Formula; Case; Functional; Remark; Effective screening length [Å]
short-circuited TiN(111)/ZrO2(001)/TiN(111) capacitor with a polar Pca2_1 film and Ti-terminated electrodes; 8 cation planes thick, rock-salt TiN strained to fit the film, abrupt single-domain model, polarization counted from cubic fluorite, with 1 O removed for each outermost cation at its top interface, at the top electrode; r2SCAN+rVV10; "this method missed its lab check; a band edge is near the Fermi level in r2SCAN+rVV10, so carriers may spill into the film; includes any change in the interface's bonding"; 0.106